Simulation summary

Q: What does DFT-r2SCAN give for Ni3VTe4 [P-3m1]?
A: The highest magnetic moment on any atom is 2.34 Bohr magnetons, the spontaneous magnetization is 0.10 T, the magnitude of the spin polarisation P at the Fermi energy is 71 % and the FM stabilisation energy against the most favourable competing order is 5 meV per magnetic atom.